gas-phase ion-pair formation e⁻ + Si(GeH3)(OMe)3 → Si(OMe)3⁺ + GeH3⁻ + e⁻ / r²SCAN-D4//ωB97X-D3(BJ) (remark: not checked against measurements) / thermochemical threshold energy at 0 K: 7.72 eV
gas-phase dissociative electron attachment e⁻ + MnCp(OH) → Mn(OH)⁻ + Cp / B2GP-PLYP-D3(BJ)//ωB97X-D3(BJ) (remark: not checked against measurements) / thermochemical threshold energy at 0 K: 2.36 eV
the gas-phase dissociative ionization e⁻ + LaMeCl2 → LaCl2 + CH3⁺ + 2 e⁻ / PBE0-D3(BJ)//ωB97X-D3(BJ) (remark: not checked against measurements) / thermochemical threshold energy at 0 K: 12.70 eV
gas-phase dissociative electron attachment e⁻ + Al(CH2Ph)Cl2 → Al(CH2Ph)Cl⁻ + Cl / ωB97M-V//ωB97X-D3(BJ) (remark: not checked against measurements) / thermochemical threshold energy at 0 K: 3.23 eV
dissociative ionization of gaseous MoF₂Cl₄ into MoF₂Cl₃ + Cl⁺ + 2 e⁻ by electron impact / ωB97M-V//ωB97X-D3(BJ) (remark: not checked against measurements; far from the other functionals) / thermochemical threshold energy at 0 K: 14.14 eV
reaction PtBr₂(CO)₂(g) + e⁻ → PtBr₂(CO)⁻(g) + CO(g) / ωB97M-V//ωB97X-D3(BJ) (remark: not checked against measurements) / thermochemical threshold energy at 0 K: -1.56 eV
gas-phase electron-impact dissociative ionization RuCl₂(CO)₄ + e⁻ → CO⁺ + RuCl₂(CO)₃ + 2e⁻ / ωB97M-V//ωB97X-D3(BJ) (remark: not checked against measurements) / thermochemical threshold energy at 0 K: 15.42 eV
OF⁻ + H dissociation channel of electron attachment to an isolated HOF molecule / CCSD(T)//ωB97X-D3(BJ) (remark: not checked against measurements) / thermochemical threshold energy at 0 K: 1.97 eV
SF₅⁻ + F dissociation channel of electron attachment to an isolated SF₆ molecule / ωB97M-V//ωB97X-D3(BJ) (remark: not checked against measurements) / thermochemical threshold energy at 0 K: 0.26 eV
gas-phase dissociative ionization e⁻ + GeH2MeCl → GeH2Cl⁺ + CH3 + 2 e⁻ / r²SCAN-D4//ωB97X-D3(BJ) (remark: not checked against measurements) / thermochemical threshold energy at 0 K: 11.22 eV
gas-phase dissociative ionization e⁻ + MoOCl(OMe) → MoCl(OMe)⁺ + O + 2 e⁻ / ωB97M-V//ωB97X-D3(BJ) (remark: not checked against measurements) / thermochemical threshold energy at 0 K: 14.06 eV
gas-phase dissociative electron attachment e⁻ + i-C4H10 → tBu + H⁻, parent molecule: isobutane / CCSD(T)//ωB97X-D3(BJ) (remark: not checked against measurements) / thermochemical threshold energy at 0 K: 3.38 eV
gas-phase dissociative electron attachment e⁻ + GeMe3(OMe) → GeMe2(OMe)⁻ + CH3 / PBE0-D3(BJ)//ωB97X-D3(BJ) (remark: not checked against measurements) / thermochemical threshold energy at 0 K: 1.88 eV
gas-phase dissociative electron attachment e⁻ + Nb(NtBu)Br → NbBr + NtBu⁻ / B2GP-PLYP-D3(BJ)//ωB97X-D3(BJ) (remark: not checked against measurements) / thermochemical threshold energy at 0 K: 5.57 eV
the gas-phase dissociative electron attachment e⁻ + Te(iPr)F → Te(iPr) + F⁻ / PBE0-D3(BJ)//ωB97X-D3(BJ) (remark: not checked against measurements; a structure keeps a stray imaginary mode) / thermochemical threshold energy at 0 K: 0.26 eV
dissociative ionization of gaseous AlF(OH)₂ to AlF(OH)⁺ + OH + 2e⁻ by electron impact / CCSD(T)//ωB97X-D3(BJ) (remark: not checked against measurements) / thermochemical threshold energy at 0 K: 13.44 eV